## cubic indium oxide, indium vacancy (V_{In}), In site type: 6 × O at mean 2.19 Å, spin polarization 3 μB at q = +2 and 2 μB at q = +1
HISS results
remark: the same atoms are lower as another defect; the spin is unsure
total mass-weighted distortion ΔQ (+2/+1): 3.08 amu^½ Å
max. atomic displacement, +2/+1: 0.17 Å

## reaction Mo((CH3)3CN)(N(CH3)2)* → Mo((CH3)3CN)* + N(CH3)2* on Si-terminated Mo3Si(110)
harmonic transition-state theory on optB88-vdW//rev-vdW-DF2 results
remark: the same calculation in rev-vdW-DF2 missed its lab check on barriers
log10 of the forward rate coefficient in s⁻¹ at 200 °C: 2.1
log10 of the forward rate coefficient in s⁻¹ at 300 °C: 4.0
log10 of the forward rate coefficient in s⁻¹ at 400 °C: 5.3
base-10 logarithm of the per-site reverse rate constant in s⁻¹ at 300 °C and unit coverages: 7.7

## Cu2BaP4 [Fddd], r2SCAN-relaxed structure, a < b < c
r²SCAN + spin-orbit coupling + Boltzmann transport with a constant mean free path results
remark: the same calculation in r2SCAN missed its lab check
effective carrier density derived from the magnitude of the averaged Hall coefficient at 295 K: 4.00 ×10²² cm⁻³
μH/λ at 295 K (mean free path λ in nm): 0.160 cm2/V·s

## amorphous In-Ga-Zn-O (In:Ga:Zn = 2:1:1), O atom (bonded to 1 In and 2 Ga at 1.80 to 2.20 Å), quenched, defect-free, sample ID 5
r²SCAN with semicore states results
remark: such values missed their lab check; a learned potential made the glass
NQCC C_Q for ¹⁷O: 5.10 MHz

## aqueous species Ni(C6H5O2)(H2O)4⁺, octahedral, triplet, ligand bound by 1 phenolic O and 1 phenolic OH, protonated at coordinated phenolic O; ligand, in any protonation state: catecholate
ωB97M-V/SMD//B3LYP-D4 with no outer waters results
highest occupied molecular orbital (HOMO) energy: -7.779 eV
E_LUMO (possibly a diffuse state): 0.488 eV
implicit-solvent free energy of solvation: -339.6 kJ/mol
magnitude of the dipole moment with the center of mass as origin: 13.34 D

## amorphous indium-gallium oxide (3:1 In:Ga), O atom (bonded to 3 In; 3.99 Å from the defect) at an O vacancy (charge +2; the missing O was bonded to 4 In; nearest metals In at 2.0 Å, In at 2.2 Å, In at 2.3 Å, In at 3.0 Å and Ga at 3.2 Å)
r2SCAN meta-GGA results
remark: such values missed their lab check; a learned potential made the glass
NQCC C_Q for ¹⁷O: 3.98 MHz
quadrupolar asymmetry parameter ηQ: 0.33

## Ru(0001), with a quarter layer of O in hcp hollows (2×2), surface Ru atom (bonded to O and 9 Ru, and to C and Ru of the adsorbate; 1.1 Å below the adsorbate-free surface's top heavy atom; one of 2 alike) beside reacted RuCpEt(CO)2 (split into C7H5O2Ru (on Ru) and C2H5 (on Ru)), coverage 0.99 per nm²
r²SCAN+rVV10 results
remark: other products may be lower
d(Ru–O): 2.05 Å
shortest Ru–Ru bond: 2.61 Å
maximum Ru–Ru bond length: 2.83 Å
substrate–adsorbate bond distance d(Ru–C): 2.21 Å
surface–adsorbate Ru–Ru bond distance: 2.68 Å

## wurtzite ZnO with Be on 25% of the cation sites, (0001) film at -2% biaxial strain, one quasi-random Zn36Be12O48 cell
r2SCAN meta-GGA results
remark: not checked against measurements; linear only in small strains
electromechanical coupling coefficient k_t²: 1.5 %

## α-quartz GeO2 [P3121], F on O's site, charge 0, spin 1/2, about C1 symmetry, nucleus: F with 1 Ge at 1.74 Å, part of the defect, 2.49 Å from the atom with the most spin
HSE06 hybrid DFT results
remark: this charge is never the stable one; in a test radical the isotropic part was over 25% off the all-electron value
¹⁹F principal hyperfine coupling constant (smallest in magnitude): 607 MHz
¹⁹F principal hyperfine coupling constant (intermediate in magnitude): 608 MHz
¹⁹F hyperfine A-tensor eigenvalue with the largest absolute value: 935 MHz
core-polarization contribution to the isotropic ¹⁹F hyperfine constant: -62.2 MHz

## bare amorphous HfO2, etch step PF3(g) → F (on 1 Hf) + PF2 (on 1 O) (PF3 breaking its P-F bond), 1.19 nm² cell
transition-state theory on HSE06-D3(BJ)//r²SCAN+rVV10 results
remark: not checked against measurements; a lower path may exist; one patch of a glass that a learned potential made
log10 of the rate per vacant site in s⁻¹ for barrier crossing from the gas phase, 1 Torr and 600 °C: 4.6
log10(k/s⁻¹) from the adsorbed state at 25 °C: 9.6
log10(k/s⁻¹) from the adsorbed state at 250 °C: 10.7
log10(k/s⁻¹) from the adsorbed state at 600 °C: 11.4

## the Σ65 (740)[001] symmetric tilt grain boundary in fcc Cu
RPBE results
remark: not checked against measurements
work of separation per unit area: 2.01 J/m²

## amorphous InGaZnO4 with a low mass density of 4.75 g cm⁻³, In atom (bonded to 5 O at 2.11 to 2.24 Å), quenched, defect-free, sample ID 8
LAK on r²SCAN geometries results
remark: such values missed their lab check, which had only other elements; a learned potential made the glass
¹¹⁵In NMR quadrupolar coupling parameter C_Q: 204 MHz

## adsorbate-free Mo(110), C atom (in C4H10AlO; bonded to 3 H and Al) of reacted AlMe2(OiPr) (split into C4H10AlO (on Mo) and CH3 (on Mo)), adsorbed at an areal density of 0.89/nm²
r²SCAN ΔSCF on r²SCAN+rVV10 geometries results
remark: not checked against measurements; other products may be lower
initial-state part of the C 1s shift (relative to C bonded to 3 H and Al in gaseous AlMe2(OiPr), after adding the adsorbate-free surface's work function): 0.78 eV

## gaseous Ru(CO)3(PF3)⁻, doublet, anion of: tricarbonyl(trifluorophosphine)ruthenium
ωB97X-D3(BJ) results
Hirshfeld charge q(Ru): 0.01 e
stockholder (Hirshfeld) charge on each carbon monoxide ligand: -0.24 e
sum of Hirshfeld atomic charges over the PF₃ ligand: -0.27 e
unpaired spin population on ruthenium from Hirshfeld analysis: 0.39
lowest CO ligand spin population (Hirshfeld): 0.06
highest CO ligand spin population (Hirshfeld): 0.23

## gas-phase dissociative electron attachment e⁻ + GeH2MeCl → GeH2Cl⁻ + CH3
B2GP-PLYP-D3(BJ)//ωB97X-D3(BJ) results
remark: not checked against measurements
0 K thermochemical threshold energy: 1.11 eV

## reaction 5 [AlH(CH3)2]2(g) + TiI4(g) → TiAl2(s) + 4 Al(CH3)3(g) + 4 Al(CH3)2I(g) + 5 H2(g)
ωB97M(2) with measured sublimation enthalpies and rev-vdW-DF2's formation energy of the solid results
remark: the same calculation in ωB97M-V missed its lab check
change in enthalpy on reaction, ΔH, at 298 K: 1.58 eV